First-principles data

DFT-r2SCAN gives MnAs<sub>2</sub>F<sub>12</sub> (P-1, no. 2) an electron effective mass of 0.81 m0. DFT (LDA) predicts that Rb4Mg2IClBr6 (C2/m) has an electron effective mass of 0.33 m0. DFT-r2SCAN predicts that ordered Al<sub>0.5</sub>Ga<sub>1.5</sub>GeO<sub>5</sub> (Cm, no. 8) has an electron effective mass of 0.31 m0. DFT-r2SCAN predicts that ordered Mg<sub>0.5</sub>Zn<sub>0.5</sub>S (Cm, no. 8) has an electron effective mass of 0.24 m0. DFT-HSE06 gives monoclinic TaGaOCl4 (#5) an electron effective mass of 1.07 m0. TM predicts that BiRhBr6 (C2) has an electron effective mass of 1.56 m0. DFT-HSE06 gives K<sub>2</sub>ScSbTe<sub>4</sub> (P2/m, no. 10) (remark: doubtful) an electron effective mass of 0.21 m0. rVV10 predicts that an atomically thin sheet of Pb<sub>5</sub>S<sub>2</sub>I<sub>6</sub> (C2/m, no. 12) (3 layers) has an electron effective mass of 0.36 m0. rVV10 predicts that NiCl<sub>2</sub> (P6<sub>3</sub>mc, no. 186) has an electron effective mass of 1.24 m0. DFT-HSE06 predicts that Li<sub>4</sub>Ge<sub>2</sub>S<sub>5</sub>O (Cm, no. 8) has an electron effective mass of 0.41 m0. DFT-HSE06 predicts that Li<sub>3</sub>Ba<sub>3</sub>SbBi<sub>2</sub> (P-62m, no. 189) has an electron effective mass of 0.29 m0. r2SCAN+D3(BJ) gives an atomically thin sheet of ordered In<sub>0.5</sub>Ga<sub>0.5</sub>S<sub>0.5</sub>Te<sub>0.5</sub> (R3m, no. 160) (1 layer) an electron effective mass of 0.20 m0. DFT-r2SCAN predicts that Na<sub>2</sub>TlAs (P2<sub>1</sub>/m, no. 11) has an electron effective mass of 0.14 m0. DFT-PBEsol gives MgCd<sub>3</sub>Zn<sub>2</sub>S<sub>6</sub> (P31m, no. 157) an electron effective mass of 0.16 m0. SCAN+rVV10 predicts that Cs<sub>2</sub>SnBr<sub>2</sub>Cl<sub>2</sub>I<sub>2</sub> (Fmmm, no. 69) has an electron effective mass of 0.45 m0. PBEsol+D3 gives Se<sub>3</sub>S<sub>5</sub> (P1, no. 1) an electron effective mass of 0.59 m0. optB88-vdW predicts that ordered W<sub>0.6</sub>Mo<sub>0.4</sub>S<sub>1.4</sub>Se<sub>0.6</sub> (Cm, no. 8) has an electron effective mass of 0.69 m0. DFT-r2SCAN gives BaGa<sub>2</sub>Se<sub>4</sub> (Cccm, no. 66) an electron effective mass of 0.38 m0. OFR2 predicts that Sr2Sb2O2Se3 (C2/m) has an electron effective mass of 0.31 m0. r2SCAN+rVV10 predicts that MgPSe<sub>3</sub> (R-3, no. 148) (remark: doubtful: differences from other cells or methods may come from unequal k-meshes, smearings or other settings) has an electron effective mass of 0.63 m0. DFT-PBEsol gives RbAlS2 (C2/c) an electron effective mass of 0.32 m0. rev-vdW-DF2 predicts that Mg<sub>2</sub>ZnN<sub>2</sub> (C2/m, no. 12) has an electron effective mass of 0.18 m0. SCAN+rVV10 predicts that PbTiO<sub>3</sub> (P2<sub>1</sub>/m, no. 11) has an electron effective mass of 0.86 m0. DFT-HSE06 predicts that FrCrSe<sub>2</sub> (R-3m, no. 166) has an electron effective mass of 0.33 m0. DFT-HSE06 gives Li<sub>3</sub>AsSSe<sub>3</sub> (Cm, no. 8) (remark: doubtful) an electron effective mass of 0.90 m0. DFT-r2SCAN gives InGa<sub>4</sub>ScN<sub>6</sub> (Pmm2, no. 25) an electron effective mass of 0.21 m0. HISS gives Sr3SSe2 (P-3m1) an electron effective mass of 0.39 m0. rVV10 predicts that As<sub>4</sub>SO<sub>3</sub> (P1, no. 1) (remark: doubtful: the gap is so narrow that the bands may be inverted) has an electron effective mass of 0.67 m0. DFT-PBEsol gives ordered LiHf<sub>0.5</sub>Zr<sub>1.5</sub>N<sub>3</sub> (Cm, no. 8) (remark: doubtful: it relaxed to a cell whose proportions differ from the given one's by over 8%) an electron effective mass of 0.67 m0. r2SCAN+rVV10 predicts that Rb4I7Cl (Amm2) has an electron effective mass of 0.75 m0. DFT-PBEsol predicts that orthorhombic RbK2V3Cl18 (#44) (remark: doubtful) has an electron effective mass of 1.66 m0. DFT-r2SCAN gives MgHg<sub>2</sub>S<sub>3</sub> (Cmc2<sub>1</sub>, no. 36) an electron effective mass of 0.15 m0.